Simulation summary

[HSE06 hybrid DFT] SiO2 on strained Si0.75Ge0.25(001) lattice-matched in plane to Si, Si atom (bonded to 4 Si at 2.34 to 2.62 Å; 2.1 Å from the defect's centre; 3.4 Å into the Si0.75Ge0.25 from the interface) at a Ge vacancy (charge -1; spin moment 1 μB; 2.1 Å into the Si0.75Ge0.25 from the interface) in a stack (remark: one small model of the interface; the alloy is an ordered stand-in): ground-state intrinsic atomic orbital (IAO) charge on the silicon atom = -0.12 e
[HSE06 hybrid DFT] SiO2 film on (1-100)-oriented 4H-SiC, Si atom (bonded to 4 O at 1.58 to 1.84 Å; 3.2 Å from the defect's centre; 5.9 Å into the amorphous SiO2 from the other interface) at an O vacancy (charge +2; 4.6 Å into the amorphous SiO2 from the interface) in a stack (remark: one small model of the interface; atoms move off their sites): ground-state intrinsic atomic orbital (IAO) charge on the silicon atom = 1.84 e
[HSE06 hybrid DFT] Si3N4/GaN (polar faces), Si atom (bonded to 3 N at 1.73 to 1.80 Å; 1.7 Å from the defect's centre; 4.5 Å into the amorphous Si3N4 from the interface at the Ga face (0001) of GaN) at an N vacancy (charge 0; spin moment 1 μB; 3.4 Å into the amorphous Si3N4 from the interface at the Ga face (0001) of GaN) in a stack (remark: one small model of the interface): ground-state intrinsic atomic orbital (IAO) charge on the silicon atom = 1.06 e
[HSE06 hybrid DFT] HfO2/SiO2 (IL)/Si(001), Si atom (bonded to 4 O at 1.58 to 1.69 Å; 2.9 Å from the defect's centre; 0.7 Å into the amorphous HfO2 from the SiO2/HfO2 interface nearest the channel's upper face) at an O vacancy (charge +2; 0.1 Å into the amorphous SiO2 from the SiO2/HfO2 interface nearest the channel's upper face) in a stack (remark: one small model of the interface; includes a wider rearrangement of the stack): ground-state intrinsic atomic orbital (IAO) charge on the silicon atom = 1.72 e
[HSE06 hybrid DFT] Si3N4 with an overlayer of SiO2, Si atom (bonded to 2 O at 1.63 to 1.66 Å, 1 N at 1.72 Å and 1 Si at 2.30 Å; 1.4 Å from the defect's centre; 0.5 Å into the amorphous SiO2 from the interface) at an O vacancy (charge 0; 0.2 Å into the amorphous SiO2 from the interface) in a stack (remark: one small model of the interface): ground-state intrinsic atomic orbital (IAO) charge on the silicon atom = 1.33 e
[HSE06 hybrid DFT] Si3N4/Al0.25Ga0.75N (polar faces), Si atom (bonded to 4 N at 1.71 to 1.81 Å; 1.8 Å from the defect's centre; 4.3 Å into the amorphous Si3N4 from the interface at the N face (000-1) of Al0.25Ga0.75N) at an N dangling bond (backed by two Si) (charge +1; 3.4 Å into the amorphous Si3N4 from the interface at the N face (000-1) of Al0.25Ga0.75N) in a stack (remark: one small model of the interface; the defect has rebonded away from its first site): ground-state intrinsic atomic orbital (IAO) charge on the silicon atom = 1.44 e
[HSE06 hybrid DFT] Si4O5N2 on Si(001), Si atom (bonded to 2 O at 1.63 Å, 1 N at 1.71 Å and 1 S at 2.10 Å; bonded to the added S; 2.7 Å into the amorphous Si4O5N2 from the interface) at an N dangling bond (backed by two Si) with S in place of the N (charge 0; 4.0 Å into the amorphous Si4O5N2 from the interface) in a stack (remark: one small model of the interface): ground-state intrinsic atomic orbital (IAO) charge on the silicon atom = 1.49 e
[HSE06 hybrid DFT] HfO2/SiO2 on Si0.75Ge0.25(001) pseudomorphically strained to Si, Si atom (bonded to 3 Si at 2.35 to 2.39 Å; 2.1 Å from the defect's centre; 3.0 Å into the Si0.75Ge0.25 from the Si0.75Ge0.25/SiO2 interface at the channel's upper face) at a Si vacancy (charge -2; 1.7 Å into the Si0.75Ge0.25 from the Si0.75Ge0.25/SiO2 interface at the channel's upper face) in a stack (remark: one small model of the interface; the alloy is an ordered stand-in; atoms move off their sites): ground-state intrinsic atomic orbital (IAO) charge on the silicon atom = -0.25 e